Computed values

Calculations on Cl2 Cu1 Ni2 O6 Se2 (#12) with r2SCAN+U+rVV10 shifted to the HSE06 gap yield a refractive index at 589 nm (at 50° from c) of 1.95, a refractive index at 589 nm (along b) of 1.97 and a refractive index at 589 nm (at 24° from a) of 2.10.
With r2SCAN+rVV10 shifted to the HSE06 gap, we obtain for Br6 Ca1 Li2 Sn1 (#146) a refractive index at 589 nm (across c) of 2.09 and a refractive index at 589 nm (along c) of 2.05.